Calculated properties

| formula | system | functional | remark | reactant adsorption energy (negative if bound) [eV] | final-state energy with the by-product desorbed, referenced to the isolated reactants [eV] | ΔE_rxn (separated reactants → separated products, best site found) [eV] |
|---|---|---|---|---|---|---|
| α-cristobalite SiO₂(101) surface with 4.9 single silanol groups/nm² | reaction O-H* + Ge(OEt)4 → O-Ge(OEt)3* + EtOH (first ligand exchange), lateral cell size 1.63 nm² | HSE06-D3(BJ)//r²SCAN+rVV10 | not checked against measurements | -1.41 | -0.99 | -1.10 |